First-principles data

According to PBEsol, Zr4CaSr3N8 (C2/m) has a ΔHf of -1.27 eV/atom. At the r2SCAN level, Rh at the Ti position in titanium(III) nitride (TiN) (1/16 substitution) shows a cell length a of 4.248 Å, an average nearest-neighbor distance at the 6-coordinate dopant site of 2.162 Å and a per-atom volume change ΔV/V0 of 0.581 %. At the HSE06 level, Ca8SrSb6 (R-3) shows a cell length a of 8.873 Å and a cell length c of 23.07 Å. At the HSE06 level, the (101) surface of rubidium calcium trifluoride (RbCaF3) (P4/mbm) (slab thickness = 14.5 Å) shows an EA of 1.53 eV. At the TM level, Nb at the Ta position in ReTaSi (P31m) (1/9 substitution) shows a density of states within about 0.4 eV of the Fermi energy of 0.548 states/eV per atom. At the r2SCAN level, the (110) surface of U2PtC2 (I4/mmm) (7.4 Å film) (remark: doubtful: it includes the strain energy of another functional's geometry) shows a γ_surf of 1.41 J/m². According to LDA, a neutral Bi vacancy (next to 1 Se and 5 Te) in Bi3Sb3Se2Te7 (P1) (30-atom cell, chemical potentials of the pure elements) (remark: doubtful: it includes the strain energy of another functional's geometry) has an energy of formation of 2.23 eV. According to HSE06, Al at the Si position (site 1 of 3) in Mo2Ti3Si3C8 (P3m1) (16.7% Al-doped) has a density of states within about 0.4 eV of the Fermi energy of 0.250 states/eV per atom. At the PBEsol level, Pb at the Ru position in Ru2Lu2O7 (Fd-3m) (1/8 substitution) (remark: doubtful) shows a density of states within about 0.4 eV of the Fermi energy of 0.446 states/eV per atom, a spin polarization near the Fermi level of -41.48 %, a net μ_spin per cell of 9.668 μ_B and a maximum local spin moment of 1.201 μ_B. According to PBEsol, the (110) surface of AmP (Fm-3m) (8.0 Å film) has an avg. NN distance rNN of 2.730 Å, a vertical distance between the film's topmost and bottommost nuclei of 5.865 Å and a shortest interatomic distance of 2.718 Å. At the optPBE-vdW level, Pb2MnZr6 (P-62m) shows a mean atomic volume of 22.3 Å3/atom. According to HSE06, Nb3ON2 (P4/mmm) has a density of states within about 0.4 eV of the Fermi energy of 0.345 states/eV per atom.